DFT results

| Compound | Space group | Functional | Result |
|---|---|---|---|
| Y4AuGa3 | Pmm2 | r2SCAN | elastic constant (C44) 50.3 GPa; elastic constant (C55) 31.8 GPa; elastic constant (C66) 69.5 GPa |
| CuV4Te8 | F-43m | r2SCAN+rVV10 | elastic constant (C11) 90.1 GPa; elastic constant (C12) 38.1 GPa; elastic constant (C44) 25.4 GPa |